Calculated properties

Within r²SCAN, a Zn atom (neighbours O at 1.82, 1.94 and 1.97 Å; nearest metal Ga at 2.67 Å; 1.77 Å from the defect) at an O vacancy (charge +2; the missing O was bonded to 1 Ga and 3 Zn; nearest metals Zn at 1.8 Å, Ga at 2.0 Å, Zn at 2.8 Å, Zn at 2.8 Å and In at 3.5 Å) in reduced-density amorphous InGaZnO<sub>4</sub> (ρ = 5.24 g cm⁻³) (remark: not checked against measurements; a learned potential made the glass; includes a lasting rearrangement of the glass; without the cell's charged background, about 0.2 eV higher per unit of positive charge; with the core hole its sign may differ) is found to have a Zn 1s BE shift (initial state only) vs. mean Zn BE of the defect-free film of 0.67 eV and a Zn 1s BE shift (initial state only, same atom, defective minus pristine) of 0.75 eV. Within ωB97M-V//ωB97X-D3(BJ), the gas-phase dissociation WCl5(PMe3)⁻ → WCl4(PMe3) + Cl⁻ (remark: not checked against measurements) is found to have a dissociation energy at 0 K of 2.28 eV. gaseous Sn(OH)2⁺ (doublet, cation of: dihydroxotin) was studied in ωB97X-D3(BJ), where its vibrational zero-point energy equals 0.700 eV, its lowest harmonic vibrational wavenumber equals 162 1/cm and its maximum harmonic vibrational wavenumber equals 3810 1/cm. Within transition-state theory on optB88-vdW//r²SCAN+rVV10 (no better than guessing on published processes), the initial uptake of bis(ethylcyclopentadienyl)ruthenium after the inhibitor butanal (100 Pa; a full layer wherever it stays) on bare Ru(0001) compared with β-Si<sub>3</sub>N<sub>4</sub>(0001) terminated by 6.0 OH and 6.0 NH groups per nm² (precursor at 10 Pa) (remark: r2SCAN+rVV10 missed its lab check on sticking probabilities; first steps on ideal surfaces, not a film's selectivity; the slab has a lower form; this approach missed its lab check on selectivity; uptake on Ru(0001) is rough) is found to have a lg of the uptake rate on Ru(0001) relative to that on hydroxylated Si<sub>3</sub>N<sub>4</sub>, at 150 °C of 8.1, a lg of the uptake rate on Ru(0001) relative to that on hydroxylated Si<sub>3</sub>N<sub>4</sub>, at 250 °C of 5.2 and a lg of the uptake rate on Ru(0001) relative to that on hydroxylated Si<sub>3</sub>N<sub>4</sub>, at 350 °C of 3.3. Within HSE06 on r²SCAN geometries, an O atom (bonded to 3 In and 1 Zn at 1.99 to 2.40 Å) in In-Ga-Zn oxide (amorphous, 4:1:1 metal atomic ratio) (defect-free, quenched sample 3) (remark: such values missed their lab check; a learned potential made the glass) is found to have a ¹⁷O quadrupolar coupling constant C_Q of -2.73 MHz. gaseous RuClBr (name: bromochlororuthenium) was studied in binary-encounter-Bethe (BEB) theory on Hartree-Fock orbitals with an ωB97M-V threshold (remark: not checked against measurements; Hartree-Fock's electronic state may differ from DFT's), where its total EI cross section (12 eV) equals 0.398 Å², its total EI cross section (15 eV) equals 2.14 Å², its total EI cross section (20 eV) equals 5.02 Å², its total EI cross section (30 eV) equals 8.58 Å², its total EI cross section (50 eV) equals 11.2 Å² and its total EI cross section (70 eV) equals 11.6 Å². Within r²SCAN+rVV10, a self-standing CeO<sub>2</sub>(110) film of 7 cationic layers derived from the bulk Fm-3m fluorite structure (bare) (remark: the same calculation in HSE06 missed its lab check; the k-mesh can miss a band edge) is found to have a mean bulk-based ionization potential (IP) of the top and bottom surfaces of 5.50 eV. Within optB88-vdW//rev-vdW-DF2, the dissociation of adsorbed SiF<sub>4</sub> into adsorbed SiF<sub>3</sub> and F on Si-precovered Mo(321) (16.2 Si atoms per nm²) (1.11 nm² cell) (remark: the same calculation in rev-vdW-DF2 missed its lab check on clean surfaces' barriers) is found to have an activation energy (E<sub>a</sub>) relative to the adsorbed reactant state of 1.16 eV and a TS energy vs. gas-phase reactant of 0.83 eV. P on Si's site in Si2N2O (Cmc21) (charge +1, atom: N with 1 P at 1.64 Å and 2 Si at 1.77 to 1.78 Å, 1.6 Å from the defect) was studied in r²SCAN, where its QTAIM atomic charge of N in the ground state equals -2.23 e and its defect-induced change in the Bader charge on nitrogen equals 0.08 e. A bismuth–hydrogen defect pair (Bi<sub>Si</sub>–H<sub>i</sub>) in diamond cubic silicon (in its lowest form at each charge) was studied in HSE06, where its relaxation volume in charge state 0 equals 16.5 Å3, its dE_f/dε for biaxial strain in the (001) plane, tension positive, q = 0 equals -127 meV/%, its dE_f/dε for uniaxial stress ∥ [110] (ε > 0 in tension, q = 0, min. over orientations) equals -67 meV/% and its rate of change of the formation energy with uniaxial-stress tensile strain along [110], q = 0, highest value over orientations equals -52 meV/%. A surface Ir atom (bonded to 9 Ir, and to N of the adsorbate; 1.1 Å below the adsorbate-free surface's top heavy atom) beside intact adsorbed NMe3 on Ir(111), with a quarter layer of O in fcc hollows (2×2) (coverage 0.98 per nm²) was studied in r²SCAN ΔSCF on r²SCAN+rVV10 geometries (remark: its lab check passed, but had no case like this), where its Ir 4f7/2 core-level binding energy relative to E<sub>F</sub> (calibrated against one experimental peak) equals 60.39 eV, its Ir 4f7/2 binding energy shift relative to the substrate peak equals -0.42 eV, its initial-state contribution to the Ir 4f7/2 core-level shift relative to the substrate peak equals -0.51 eV and its relaxation contribution to the Ir 4f7/2 chemical shift with respect to the substrate peak equals 0.09 eV. An O atom (bonded to 2 In and 1 Ga at 1.93 to 2.21 Å) in amorphous In-Ga mixed oxide with a molar In-to-Ga ratio of 1:1 (defect-free, quenched sample 4) was studied in r²SCAN with semicore states (remark: such values missed their lab check; a learned potential made the glass), where its ¹⁷O quadrupolar coupling constant C_Q equals 6.15 MHz. the gas-phase ion-pair formation e⁻ + AlCl2(PH3) → AlCl(PH3)⁺ + Cl⁻ + e⁻ was studied in B2GP-PLYP-D3(BJ)//ωB97X-D3(BJ) (remark: not checked against measurements), where its 0 K thermochemical limit for the reaction equals 7.38 eV. Within ωB97X-D3(BJ), gaseous Ge2H6 (name: digermane) is found to have a net atomic charge on the central Ge from Hirshfeld population analysis of 0.17 e, a Hirshfeld atomic charge of each terminal H bound to the Ge centre of -0.06 e and a Hirshfeld charge on the germyl ligand of 0.00 e. the gas-phase reaction LaCp3(NCMe) → LaCp3 + MeCN (NCMe: acetonitrile) was studied in a collision-limit estimate on PBE0-D3(BJ) (remark: not checked against measurements), where its upper limit of log10 k∞ (k∞ in s⁻¹) at 200 °C equals 9.9, its upper limit of log10 k∞ (k∞ in s⁻¹) at 300 °C equals 11.2 and its upper limit of log10 k∞ (k∞ in s⁻¹) at 400 °C equals 12.1. gaseous HfCpH3 (name: (cyclopentadienyl)trihydridohafnium) was studied in PBE0-D3(BJ)//ωB97X-D3(BJ) (remark: not checked against measurements), where its vertical IP equals 9.50 eV, its AIE (cation rearranges) equals 7.79 eV, its EA (vertical) equals 0.18 eV, its adiabatic electron affinity (AEA) equals 0.40 eV and its first VDE of the corresponding monoanion equals 0.62 eV.